DFT results

crystal, case, functional, remark, phonon MFP at 10% thermal conductivity accumulation [nm], phonon MFP at 50% thermal conductivity accumulation [nm], phonon MFP at 90% thermal conductivity accumulation [nm]
zinc-blende GeSi, "ordered structure model, 300 K, RTA", HSE06 (partly with r²SCAN force constants) + Boltzmann transport (3- and 4-phonon and isotope scattering), "the real, disordered material conducts heat much less well", 78, 800, 4500